compound; symmetry; case; theory; remark; result
SiO2/4H-SiC(11-20) stack; -; "O atom (bonded to 2 Si at 1.62 to 1.65 Å with an angle of 118°; 4.5 Å from the defect's centre; 0.5 Å into the amorphous SiO2 from the interface) at an O vacancy (charge 0; 1.7 Å into the amorphous SiO2 from the interface) in a stack"; r2SCAN ΔSCF on HSE06 geometries; "atoms' shifts narrowly missed their lab check; one small model of the interface"; core-level O 1s binding-energy shift (relative to the same atom without the defect) 0.00 eV
bare Pt(111) surface; -; "O atom (in C6H5CoO; bonded to C) of the adsorbed product of the step CoCp(CO)2 → Co(C5H5)(CO)* + CO*, at a coverage of 0.94/nm²"; RPBE ΔSCF on r2SCAN+rVV10 geometries; "not checked against measurements; not fully relaxed in its magnetic state; the product may have lower forms"; core-level O 1s binding-energy shift (relative to O bonded to C in gaseous CoCp(CO)2, after adding the adsorbate-free surface's work function) -2.27 eV
non-crystalline In–Ga–Zn oxide with [In]:[Ga]:[Zn] = 1:4:1; -; "O atom (neighbours Ga at 1.89 Å (which has 4 O), Ga at 1.93 Å (4 O), Ga at 1.95 Å (4 O); 2.32 Å from the defect) at an O vacancy with one H 2.5 Å away (charge +1; as H on metal; the missing O was bonded to 3 Ga; the metals nearest to the vacant site are Ga at 1.8 Å, Ga at 2.2 Å, Ga at 2.3 Å, Zn at 2.8 Å and Ga at 3.1 Å)"; HSE06 ΔSCF on r2SCAN geometries; "not checked against measurements; a learned potential made the glass; without the cell's charged background, about 0.2 eV higher per unit of positive charge"; core-level O 1s binding-energy shift (relative to its element's mean in the defect-free film) 0.69 eV
amorphous In-Ga mixed oxide with a molar In-to-Ga ratio of 1:2; -; "O atom (of a hydroxyl; neighbours Ga at 1.87 Å (which has 4 O), Ga at 1.88 Å (4 O); H at 1.089 Å; 1.09 Å from the defect) at interstitial H (charge -1; as a hydroxyl; nearest metals Ga at 2.4 Å, Ga at 2.4 Å, Ga at 2.5 Å, Ga at 2.7 Å and In at 2.9 Å)"; r2SCAN ΔSCF; "a learned potential made the glass; metals trap two of the electrons, and in HSE06 such forms are almost never as stable as charge +1; includes a lasting rearrangement of the glass; without the cell's charged background, about 0.2 eV higher per unit of positive charge"; core-level O 1s binding-energy shift (relative to its element's mean in the defect-free film) 1.52 eV
amorphous In-Zn mixed oxide with a molar In-to-Zn ratio of 1:1; -; O atom (neighbours Zn at 2.03 Å (which has 4 O), Zn at 2.03 Å (4 O), In at 2.12 Å (5 O), In at 2.21 Å (5 O)), quenched structure 7, no defects; r2SCAN ΔSCF; "not checked against measurements; a learned potential made the glass"; core-level O 1s binding-energy shift (relative to its element's mean in the defect-free film) 0.37 eV
Al2O3/Al0.25Ga0.75N(0001) interface; -; "O atom (bonded to 2 Al at 1.82 to 1.83 Å and 1 Ga at 1.95 Å; 2.5 Å from the defect's centre; 1.0 Å into the amorphous Al2O3 from the interface at the Ga face (0001) of Al0.25Ga0.75N) at an O vacancy (charge +1; spin moment 1 μB; 3.0 Å into the amorphous Al2O3 from the interface at the Ga face (0001) of Al0.25Ga0.75N) in a stack"; r2SCAN ΔSCF on HSE06 geometries; "atoms' shifts narrowly missed their lab check; one small model of the interface; the glass has partly ordered; the mean of any spin-split line"; core-level O 1s binding-energy shift (relative to the mean line inside the amorphous Al2O3 without the defect) -0.15 eV
rutile GeO2; P42/mnm; Al on Ge's site next to Sb on Ge's site, charge 0, atom: O with 1 Ge at 1.89 Å, 1 Al at 1.90 Å and 1 Sb at 1.93 Å, 1.9 Å from the defect; r2SCAN ΔSCF; such values missed their lab check; "core-level O 1s binding-energy shift (relative to the perfect crystal) 0.00 eV; initial-state part of the O 1s shift (relative to the perfect crystal) -0.13 eV; final-state (screening) part of the O 1s shift (relative to the perfect crystal) 0.13 eV"
a-HfO2/a-In2O3 stack; -; "O atom (bonded to 4 In at 2.08 to 2.21 Å; 2.0 Å from the defect's centre; 3.8 Å into the amorphous In2O3 from the interface) at an O vacancy (charge +2; 2.6 Å into the amorphous In2O3 from the interface) in a stack"; r2SCAN ΔSCF on HSE06 geometries; "atoms' shifts narrowly missed their lab check; one small model of the interface; includes a wider rearrangement of the stack"; core-level O 1s binding-energy shift (relative to the same atom without the defect) 0.90 eV
Si(001)/SiO2/HfO2 stack; -; "O atom (bonded to 4 Hf at 2.06 to 2.56 Å; 1.1 Å from the defect's centre; 1.9 Å into the amorphous HfO2 from the SiO2/HfO2 interface nearest the channel's upper face) at an O vacancy (charge +2; 1.6 Å into the amorphous HfO2 from the SiO2/HfO2 interface nearest the channel's upper face) in a stack"; PBEsol ΔSCF on HSE06 geometries; "atoms' shifts narrowly missed their lab check; one small model of the interface; includes a wider rearrangement of the stack; atoms move off their sites; the defect has rebonded away from its first site; a final state kept from drawing electrons into an empty level; includes this model's interface dipole"; "core-level O 1s binding-energy shift (relative to the mean line inside the amorphous SiO2 on the channel's upper face without the defect) -0.99 eV; initial-state part of the O 1s shift (relative to the mean line inside the amorphous SiO2 on the channel's upper face without the defect) 0.33 eV; final-state (screening) part of the O 1s shift (relative to the mean line inside the amorphous SiO2 on the channel's upper face without the defect) -1.32 eV"
HfO2/Si(001); -; "O atom (bonded to 3 Hf at 2.02 to 2.08 Å; 2.7 Å from the defect's centre; 3.5 Å into the amorphous HfO2 from the interface) at an O vacancy (charge +2; 5.3 Å into the amorphous HfO2 from the interface) in a stack"; r2SCAN ΔSCF on HSE06 geometries; "atoms' shifts narrowly missed their lab check; one small model of the interface; includes a wider rearrangement of the stack; atoms move off their sites; the defect has rebonded away from its first site; not converged with the cell's size"; core-level O 1s binding-energy shift (relative to the same atom without the defect) 0.80 eV
HfZrO4; Pc, no. 7; Ta-Al pair (Ta_Hf–Al_Hf), polar orthorhombic phase, Hf and Zr in alternate (001) planes, charge 0, atom: O with 1 Al at 2.04 Å, 2 Zr at 2.16 to 2.40 Å and 1 Ta at 2.23 Å, 2.0 Å from the defect; PBEsol ΔSCF on r2SCAN geometries; such values missed their lab check; "core-level O 1s binding-energy shift (relative to the same site in the perfect crystal) -0.22 eV; core-level O 1s binding-energy shift (relative to the mean over O's sites in the perfect crystal) 0.00 eV"
α-cristobalite SiO2(101) with 4.9 single silanols per nm²; -; "O atom (in C4H10GaO3; bonded to H and O; donating an H bond to O) of the adsorbed product of the step O-GaEt2* + O3 → O-GaEt(CH2CH2-OOOH)* (earlier: GaEt3 binds at O-H and loses Et as C2H6), coverage 0.61 per nm²"; HSE06 ΔSCF on r2SCAN+rVV10 geometries; "not checked against measurements; the product may have lower forms; less sure, as electrons probably drifted into a level that the hole pulls down"; core-level O 1s binding-energy shift (relative to O bonded to O in gaseous O3) -2.93 eV